Calculated properties

NaYNiH6 [F-43m] by r²SCAN → electronic density of states at the Fermi level N(EF) 0.046 per eV per atom
YPS [P4/nmm] by r²SCAN → electronic density of states at the Fermi level N(EF) 0.077 per eV per atom
Sc3AuN [Pm-3m] by r²SCAN → electronic density of states at the Fermi level N(EF) 1.21 per eV per atom
ScMg3Cu4 [P4/mmm] by r²SCAN → electronic density of states at the Fermi level N(EF) 0.44 per eV per atom
Ni2Pd6Cu3 [P-1] by r²SCAN → electronic density of states at the Fermi level N(EF) 0.58 per eV per atom
Y4Rh7Bi6 [Im-3m] by r²SCAN → electronic density of states at the Fermi level N(EF) 0.47 per eV per atom
LaPdSn2 [P2_1/m] by r²SCAN → electronic density of states at the Fermi level N(EF) 0.40 per eV per atom
CaYTeSe [R3m] by r2SCAN+rVV10 → electronic density of states at the Fermi level N(EF) 0.40 per eV per atom
Y5BiTe5 [C2/m] by r2SCAN+rVV10 → electronic density of states at the Fermi level N(EF) 0.33 per eV per atom
Mg2RhZn6 [P4_2/mnm] by r²SCAN → electronic density of states at the Fermi level N(EF) 0.24 per eV per atom
TiCu2Au [F-43m] by r²SCAN → electronic density of states at the Fermi level N(EF) 0.79 per eV per atom
BaLaB12 [Fm-3m] by r²SCAN → electronic density of states at the Fermi level N(EF) 0.073 per eV per atom
HfNi4As2 [P4_2/mnm] by r²SCAN → electronic density of states at the Fermi level N(EF) 0.84 per eV per atom
Pd2Pt6Al [P4_2/mnm] by r²SCAN → electronic density of states at the Fermi level N(EF) 0.99 per eV per atom
Sc6CAs2 [P2_1/c] by r²SCAN → electronic density of states at the Fermi level N(EF) 0.57 per eV per atom
Sr3YAg4 [P4/mmm] by r²SCAN → electronic density of states at the Fermi level N(EF) 0.84 per eV per atom
Pt4Au2Si7 [C2/m] by r²SCAN → electronic density of states at the Fermi level N(EF) 0.16 per eV per atom
LaMgCoAl2 [P4/mmm] by r²SCAN → electronic density of states at the Fermi level N(EF) 0.18 per eV per atom
Ag7SeS2F2 [Imm2] by r²SCAN → electronic density of states at the Fermi level N(EF) 0.27 per eV per atom
Ti6FeS2 [P-62m] by r²SCAN → electronic density of states at the Fermi level N(EF) 0.68 per eV per atom
HfTaSn [I4/mmm] by r²SCAN → electronic density of states at the Fermi level N(EF) 0.43 per eV per atom
RbNiPu2S4 [Cmcm] by r²SCAN → electronic density of states at the Fermi level N(EF) 0.34 per eV per atom
V5Cr5Ge6 [Cm] by r²SCAN → electronic density of states at the Fermi level N(EF) 0.51 per eV per atom
Mg4Pt2GeSi [P-6m2] by r²SCAN → electronic density of states at the Fermi level N(EF) 0.20 per eV per atom
CaLaMgIn [F-43m] by r²SCAN → electronic density of states at the Fermi level N(EF) 0.41 per eV per atom
CrRh4Al3 [Pmmm] by r²SCAN → electronic density of states at the Fermi level N(EF) 0.49 per eV per atom
PdTi3S6 [R-3] by r²SCAN → electronic density of states at the Fermi level N(EF) 0.25 per eV per atom
YRhPdSi2 [I-4m2] by r²SCAN → electronic density of states at the Fermi level N(EF) 0.54 per eV per atom
Nb2Mn3Ir [C2/m] by r²SCAN → electronic density of states at the Fermi level N(EF) 0.91 per eV per atom
Zr2Fe2Zn [Immm] by r²SCAN → electronic density of states at the Fermi level N(EF) 0.80 per eV per atom
Sr2PdAl2 [C2/c] by r²SCAN → electronic density of states at the Fermi level N(EF) 0.48 per eV per atom
La3Zn2Si3 [Cmcm] by r²SCAN → electronic density of states at the Fermi level N(EF) 0.69 per eV per atom